{"formula": "ZnGeSn2O6", "sg": "R3", "xc": "MACE-MPA-0 (machine-learned potential)", "V/N [Å³/atom]": 12.6}
{"formula": "ScInN2", "sg": "C2/m", "xc": "PET-MAD-S 1.6 (machine-learned potential)", "enthalpy of formation [eV/atom]": -1.06}